DFT results

Compound & Symmetry & Case & Theory & Frequency at 50% cumulative lattice thermal conductivity for 100 nm grains [1/cm] & Frequency at 90% cumulative lattice thermal conductivity for 100 nm grains [1/cm] \\
\hline
trigonal magnesium antimonide & - & 300 K & r2SCAN+rVV10 & 57 & 181 \\
lithium hexafluorosilicate & P321 & 300 K & DFT-r2SCAN & 73 & 130 \\
BaLaCuS3 & Pnma & 600 K & r2SCAN+rVV10 & 47 & 120 \\
monoclinic sodium nickel oxide & - & 600 K & r2SCAN+U & 167 & 364 \\
Sr3AlAs3 & Cmce & at 300 K & r2SCAN+rVV10 & 45 & 114 \\
Mg2ZnTe3 & Cc & 300 K & r2SCAN+rVV10 & 44 & 85 \\
AgCuPS4 & I-4 & 300 K & DFT-r2SCAN & 35 & 93 \\
LiBa2ReN4 & P21/m & 600 K & DFT-r2SCAN & 53 & 389 \\
beta-aluminum fluoride & - & 600 K & DFT-r2SCAN & 192 & 492 \\
Cu3MnSe2S2 & Cmm2 & 300 K & DFT-r2SCAN & 44 & 77 \\
Sr2Fe2OSe2F2 & I4/mmm & 600 K & DFT-r2SCAN & 76 & 232 \\
ordered Mg0.75Zn0.25O & Cmmm & 300 K & DFT-r2SCAN & 242 & 416 \\